Calculations on substitutional Ag on the Pb site (Ag<sub>Pb</sub>) (site 1 of 3) in MgPb<sub>3</sub>Sn<sub>2</sub>S<sub>6</sub> (space group P3m1) (1/9 substitution) with r²SCAN yield a substitution energy E<sub>sub</sub> of 1.17 eV.

Calculations on substitutional Sn on the Al site (Sn<sub>Al</sub>) (next to 4 Al and 8 Pt) in Pt<sub>4</sub>CuAl<sub>3</sub> (space group C2/m) (1/12 substitution) with r²SCAN+SOC (remark: doubtful: it includes the strain energy of another functional's geometry) yield a substitution energy E<sub>sub</sub> of 2.63 eV.

Calculations on Al substituting for Pt in Pt6Pd2B (space group Fm-3m) (1 in 24) with r²SCAN yield a substitution energy E<sub>sub</sub> of -2.33 eV.

With GGA-PBEsol, we obtain for As substituting for Se (site 3 of 3) in Cd4Se3Te (space group Pm) (1 in 12) a substitution energy E<sub>sub</sub> of 1.92 eV.

Calculations on substitutional I on the Te site (I<sub>Te</sub>) (site 1 of 3) in ordered TaMoSe<sub>2.5</sub>Te<sub>1.5</sub> (space group P3m1) (1/9 substitution) with HSE (remark: doubtful: it includes the strain energy of another functional's geometry) yield a substitution energy E<sub>sub</sub> of 0.02 eV.

Calculations on substitutional B on the Ge site (B<sub>Ge</sub>) in GeTe<sub>2</sub> (space group I-42d) (1/16 substitution) with GGA-PBEsol yield a substitution energy E<sub>sub</sub> of 0.84 eV.

With PET-OMAD-S (machine-learned potential), we obtain for substitutional Zn on the In site (Zn<sub>In</sub>) in Ba<sub>5</sub>Pt<sub>2</sub>In (space group Fmmm) (1/4 substitution) a substitution energy E<sub>sub</sub> of 0.90 eV.

Calculations on V substituting for Nb in NbSi (space group P213) (1 in 16) with PET-OMat-S (machine-learned potential) yield a substitution energy E<sub>sub</sub> of 0.36 eV.

Calculations on substitutional Ca on the Ba site (Ca<sub>Ba</sub>) in BaCoSi<sub>2</sub> (space group Pmmn) (1/8 substitution) with GGA-PBEsol yield a substitution energy E<sub>sub</sub> of 0.21 eV.

Calculations on substitutional Pt on the Ni site (Pt<sub>Ni</sub>) in TiNiAl<sub>5</sub> (space group P4/mmm) (1/4 substitution) with LDA (remark: doubtful: it includes the strain energy of another functional's geometry) yield a substitution energy E<sub>sub</sub> of -0.69 eV.

Calculations on substitutional Si on the P site (Si<sub>P</sub>) in Ga<sub>4</sub>NPAs<sub>2</sub> (space group Pmm2) (1/4 substitution) with HSE yield a substitution energy E<sub>sub</sub> of 1.97 eV.

Calculations on substitutional Au on the Ag site (Au<sub>Ag</sub>) in Mo<sub>7</sub>Ag (space group C2/m) (1/4 substitution) with GGA-PBEsol yield a substitution energy E<sub>sub</sub> of -0.68 eV.